First-principles data

With LAK, we obtain for tetragonal MgScBi (space group P4/nmm) a formation enthalpy of -0.3 eV/atom. With HSEsol, we obtain for tetragonal La₃Mg₄Lu (space group P4/mmm) a density of states within about 0.2 eV of the Fermi energy of 0.875 states/eV per atom. Calculations on trigonal MgHg₄Zn₃Se₈ (space group P3m1) with PBEsol+D3(BJ) (remark: doubtful: it includes the strain energy of another functional's geometry) yield a formation enthalpy of -0.4 eV/atom. With GGA-PBEsol, we obtain for orthorhombic ZrV₅ (space group Cmmm) a density of 6.652 g/cc, a mean distance to the closest neighbouring atom of 2.517 Å, a cell length a of 4.361 Å, a b of 13.04 Å, a c lattice constant of 3.038 Å and a mean Zr-site bond distance (CN = 14) of 2.889 Å. With PET-OMat-S (machine-learned potential), we obtain for Pt6AgAuZn4 (space group I4/mmm) a G_Hill of 50.76 GPa, a modulus of elasticity (Hill average) of 138.4 GPa, an elastic constant C11 of 225.7 GPa, an elastic constant C12 of 132.9 GPa, an elastic constant C13 of 153.4 GPa and an elastic constant C33 of 192.6 GPa. With SevenNet-0 (machine-learned potential), we obtain for tetragonal FeCoAl (space group I4mm) (remark: doubtful: it relaxed to a cell whose proportions differ from the given one's by over 8%) a B0 of 176 GPa. With r2SCAN+rVV10, we obtain for trigonal carbon diselenide (CSe₂) (space group P3̄m1) a formation enthalpy of 1.4 eV/atom. With r²SCAN, we obtain for tetragonal NbVO₅ (space group P4/nmm) (-1% uniaxial strain along [001]) (remark: doubtful) a hole effective mass (harmonic mean over directions) of 1.993 m0. When P (black phosphorus, Cmce) at ambient pressure is measured, the band gap is 0.31 eV (single crystal, direct, bulk) and the hole mass is 0.166 m_e (single crystal, cyclotron mass, field perpendicular to bc plane, 10.4 meV, cyclotron resonance). Calculations on P (space group R-3m) (at 4 GPa) with HSE06+D3 yield a calculated lowest direct band-gap energy E_dir of 2.389 eV and a hole effective mass (harmonic mean over directions) of 0.761 m0. Calculations on trigonal Cu₂AuTe₆ (space group P3̄1m) with GGA-PBEsol yield a formation enthalpy of -0.1 eV/atom. Calculations on rhombohedral bismuth with r²SCAN (remark: doubtful: the k-mesh, or the interpolation on it, may be too coarse) yield a density of states within about 0.2 eV of the Fermi energy of 0.071 states/eV per atom. With GGA-PBEsol, we obtain for trigonal InAl₃SbAs₃ (space group P3m1) (on the lattice of GaAl3SbAs3) an elastic constant C33 of 146.5 GPa, an elastic constant C44 of 24.07 GPa, a Poisson's ratio from the Hill-averaged bulk and shear moduli of 0.325, an isotropic aggregate VP of 5.068 km/s, a polycrystalline transverse sound velocity of 2.580 km/s and a Debye temperature ΘD from the average sound velocity of 296.7 K.